First-principles data

α-alumina [R-3c], H_i-Y_Al complex, charge 0, spin 1/2, about C1 symmetry, nucleus: O with 4 Al at 1.86 to 1.98 Å and 1 H at 2.01 Å, 2.01 Å from the atom with the most spin | r²SCAN on HSE06 geometries (remark: this charge is never the stable one; in a test radical the isotropic part was over 25% off the all-electron value) | ¹⁷O isotropic hyperfine coupling constant -45.5 MHz | ¹⁷O anisotropic hfi parameter (A∥ − a)/2 -10.6 MHz
monoclinic gallium oxide, Se_O, charge +1, spin 1/2, on the O site with 3 Ga at a mean 1.91 Å, about C1 symmetry, nucleus: O with 3 Ga at 1.85 to 1.93 Å, 3.26 Å from the atom with the most spin | PBEsol on HSE06 geometries (remark: this charge is never the stable one) | ¹⁷O isotropic hyperfine coupling constant -13.8 MHz | ¹⁷O anisotropic hfi parameter (A∥ − a)/2 -5.81 MHz | ¹⁷O nuclear quadrupole coupling e²Qq/h 6.72 MHz | N↑ − N↓ in the atom's Voronoi cell 0.040 electrons
monoclinic HfO2 [P21/c], Sn on Hf's site next to Ti on Hf's site, charge -1, spin 1/2, about C1 symmetry, nucleus: O with 1 Hf at 2.01 Å, 1 Sn at 2.02 Å and 1 Ti at 2.06 Å, 2.06 Å from the atom with the most spin | r²SCAN on HSE06 geometries (remark: in a test radical the isotropic part was over 25% off the all-electron value) | ¹⁷O isotropic hyperfine coupling constant 2.15 MHz | ¹⁷O anisotropic hfi parameter (A∥ − a)/2 -0.60 MHz
cubic indium oxide, Mo_In-Ga_In complex, charge +2, spin 1/2, on the In site with 6 O at a mean 2.19 Å and the In site with 6 O at a mean 2.19 Å, about C1 symmetry, nucleus: O with 1 Mo at 1.95 Å and 3 In at 2.29 to 2.32 Å, 1.95 Å from the atom with the most spin | PBEsol on HSE06 geometries | ¹⁷O isotropic hyperfine coupling constant -7.05 MHz | ¹⁷O anisotropic hfi parameter (A∥ − a)/2 -6.30 MHz | ¹⁷O nuclear quadrupole coupling e²Qq/h 1.95 MHz | N↑ − N↓ in the atom's Voronoi cell 0.045 electrons
MgO [Fm-3m], Co on Mg's site, charge +2, spin 1/2, about D3d symmetry, nucleus: O with 1 Co at 1.92 Å and 5 Mg at 2.13 to 2.36 Å, 1.92 Å from the atom with the most spin, mean of 6 alike | r²SCAN on HSE06 geometries (remark: in a test radical the isotropic part was over 25% off the all-electron value) | ¹⁷O isotropic hyperfine coupling constant -1.67 MHz | ¹⁷O anisotropic hfi parameter (A∥ − a)/2 5.93 MHz
monoclinic zirconia [P2_1/c], Ti_Zr-La_Zr complex, charge 0, spin 1/2, about C1 symmetry, nucleus: O with 1 O at 2.16 Å and 3 Zr at 2.16 to 2.20 Å, with the most spin | HSE06 (remark: a lower, rearranged state exists) | ¹⁷O isotropic hyperfine coupling constant -64.0 MHz | ¹⁷O anisotropic hfi parameter (A∥ − a)/2 -101 MHz | ¹⁷O nuclear quadrupole coupling e²Qq/h -9.74 MHz | EFG asymmetry (Vxx − Vyy)/Vzz 0.11 | N↑ − N↓ in the atom's Voronoi cell 0.633 electrons | Ns↑ − Ns↓ in the atom's PAW sphere 0.012 electrons
rutile titanium dioxide [P4_2/mnm], Mn_Ti, charge -1, spin 2, about D2h symmetry, nucleus: O with 3 Ti at 1.95 Å, 4.55 Å from the atom with the most spin, mean of 2 alike | DD-PBE0 on HSE06 geometries | ¹⁷O isotropic hyperfine coupling constant -0.22 MHz | ¹⁷O anisotropic hfi parameter (A∥ − a)/2 -0.20 MHz | ¹⁷O nuclear quadrupole coupling e²Qq/h 1.24 MHz | N↑ − N↓ in the atom's Voronoi cell 0.003 electrons
alpha-quartz SiO2 [P3221], B on Si's site next to interstitial Na, charge +1, spin 1/2, about C1 symmetry, nucleus: O with 2 Si at 1.60 to 1.62 Å, 2.5 Å from the atom with the most spin | PBEsol on HSE06 geometries (remark: not fully relaxed) | ¹⁷O isotropic hyperfine coupling constant -12.6 MHz | ¹⁷O anisotropic hfi parameter (A∥ − a)/2 -19.2 MHz | ¹⁷O nuclear quadrupole coupling e²Qq/h -4.13 MHz | N↑ − N↓ in the atom's Voronoi cell 0.114 electrons
ordered Hf0.5Zr0.5O2 [Pc], Ti_Hf-Mg_Hf complex, polar orthorhombic phase, Hf and Zr in alternate (001) planes, charge -1, spin 1/2, about C1 symmetry, nucleus: O with 1 Ti at 1.78 Å, 1 Zr at 2.22 Å and 1 Mg at 2.34 Å, 2.71 Å from the atom with the most spin | PBEsol on HSE06 geometries (remark: this charge is never the stable one) | ¹⁷O isotropic hyperfine coupling constant -4.37 MHz | ¹⁷O anisotropic hfi parameter (A∥ − a)/2 -9.33 MHz | ¹⁷O nuclear quadrupole coupling e²Qq/h -0.29 MHz | N↑ − N↓ in the atom's Voronoi cell 0.059 electrons
rutile SnO2 [P42/mnm], N on O's site next to Zn on Sn's site, charge +2, spin 1/2, about C1 symmetry, nucleus: O with 1 N at 1.35 Å and 2 Sn at 2.14 to 2.30 Å, 1.35 Å from the atom with the most spin | DD-PBE0 on HSE06 geometries | ¹⁷O isotropic hyperfine coupling constant -23.4 MHz | ¹⁷O anisotropic hfi parameter (A∥ − a)/2 -32.8 MHz | ¹⁷O nuclear quadrupole coupling e²Qq/h -11.3 MHz | N↑ − N↓ in the atom's Voronoi cell 0.180 electrons
zirconium silicate [I4_1/amd], P_Si-N_O complex, charge +1, spin 1/2, about Cs symmetry, nucleus: O with 1 Si at 1.63 Å and 2 Zr at 2.12 to 2.32 Å, 2.82 Å from the atom with the most spin, mean of 2 alike | DD-PBE0 on HSE06 geometries | ¹⁷O isotropic hyperfine coupling constant -7.07 MHz | ¹⁷O anisotropic hfi parameter (A∥ − a)/2 -4.00 MHz | N↑ − N↓ in the atom's Voronoi cell 0.022 electrons
cubic Y2O3 [Ia-3], Ca on Y's site, charge 0, spin 1/2, on the Y site with 6 O at a mean 2.28 Å, about C1 symmetry, nucleus: O with 3 Y at 2.24 to 2.28 Å and 1 Ca at 2.37 Å, 2.96 Å from the atom with the most spin | r²SCAN on HSE06 geometries (remark: a lower, rearranged state exists; in a test radical the isotropic part was over 25% off the all-electron value) | ¹⁷O isotropic hyperfine coupling constant -5.07 MHz | ¹⁷O anisotropic hfi parameter (A∥ − a)/2 -7.02 MHz
antiferrodistortive strontium titanate, Ir_Ti, charge +1, spin 1, about C1 symmetry, nucleus: O with 1 Ti at 1.94 Å, 1 Ir at 1.98 Å and 2 Sr at 2.72 to 2.74 Å, 1.98 Å from the atom with the most spin | HSE06 (remark: some of the distortion may be the host's own) | ¹⁷O isotropic hyperfine coupling constant -0.75 MHz | ¹⁷O anisotropic hfi parameter (A∥ − a)/2 -3.81 MHz | ¹⁷O nuclear quadrupole coupling e²Qq/h -5.53 MHz | EFG asymmetry (Vxx − Vyy)/Vzz 0.23 | N↑ − N↓ in the atom's Voronoi cell 0.043 electrons | atomic p spin population ρp (PAW sphere) 0.028 electrons
hexagonal lanthanum oxide, V_O-Ge_La complex, charge 0, spin 1/2, on the O site with 4 La at a mean 2.39 Å, about Cs symmetry, nucleus: O with 4 La at 2.32 to 2.57 Å, part of the defect, 3.39 Å from the atom with the most spin | PBEsol on HSE06 geometries (remark: this charge is never the stable one) | ¹⁷O isotropic hyperfine coupling constant -4.70 MHz | ¹⁷O anisotropic hfi parameter (A∥ − a)/2 -1.99 MHz | ¹⁷O nuclear quadrupole coupling e²Qq/h -1.41 MHz | N↑ − N↓ in the atom's Voronoi cell 0.025 electrons
rutile germanium dioxide, V_Ge-Si_Ge complex, charge -2, spin 1, about C1 symmetry, nucleus: O with 1 Si at 1.80 Å and 2 Ge at 1.90 to 1.96 Å, 6.33 Å from the atom with the most spin | PBEsol on HSE06 geometries | ¹⁷O isotropic hyperfine coupling constant -9.49 MHz | ¹⁷O anisotropic hfi parameter (A∥ − a)/2 -12.5 MHz | ¹⁷O nuclear quadrupole coupling e²Qq/h 5.08 MHz | N↑ − N↓ in the atom's Voronoi cell 0.149 electrons
HfSiO4 [I41/amd], Fe on Hf's site, charge 0, spin 3, about C1 symmetry, nucleus: O with 1 Si at 1.63 Å, 1 Fe at 2.11 Å and 1 Hf at 2.26 Å, 2.11 Å from the atom with the most spin | HSE06 (remark: the ground state is unsure) | ¹⁷O isotropic hyperfine coupling constant -12.1 MHz | ¹⁷O anisotropic hfi parameter (A∥ − a)/2 -1.59 MHz | N↑ − N↓ in the atom's Voronoi cell 0.084 electrons | Ns↑ − Ns↓ in the atom's PAW sphere 0.009 electrons | atomic p spin population ρp (PAW sphere) 0.068 electrons